Within mBJ, ZrSn2C3 in No. 44 is found to have a calculated band-gap energy of 1.83 eV.

CsTlIn2Cl4 in No. 10 was studied in PBEsol (remark: doubtful), where its conduction-band effective mass equals 0.42 m_e.

Within PBEsol, VIr3 in Pm-3m is found to have an enthalpy of formation of -0.49 eV per atom.

Within PBEsol+SOC, Rb2H4SeSI2 in No. 25 is found to have a conduction-band effective mass of 0.38 m_e.

Rb2AlF6 in No. 164 was studied in WC, where its enthalpy of formation equals -3.07 eV per atom.

Within r²SCAN+rVV10, VTi2SiC4 in P3m1 is found to have an enthalpy of formation of -0.21 eV per atom.

Ga3Al2As5 in I-4m2 was studied in PBEsol (remark: without LO-TO splitting), where its highest phonon wavenumber at q = 0 (without LO–TO splitting) equals 384 cm⁻¹.

Within HISS, Fe6In5Pb in No. 71 is found to have a magnetization M of 1.30 Bohr magnetons per atom.

KLuSe2 in No. 164 (+2% biaxial strain in the (10-10) plane) was studied in PBEsol, where its static dielectric constant equals 13.5.

Within r²SCAN+rVV10, Co2NiAl3 in No. 12 (-4.5% biaxial strain in the (001) plane) is found to have an average DOS within approximately ±0.2 eV of the Fermi level of 0.408 states/eV per atom, a strain energy of 46.41 meV/atom and an average in-plane stress (σxx + σyy)/2 (tensile > 0) of -14.68 GPa.

Within r2SCAN, Y8Si5C in No. 82 is found to have a V/N of 23.3 Å3/atom.

Within optB86b-vdW, ordered Sr0.5Ca0.5IrFeSi2 in No. 21 is found to have an average DOS within approximately ±0.2 eV of the Fermi level of 0.621 states/eV per atom.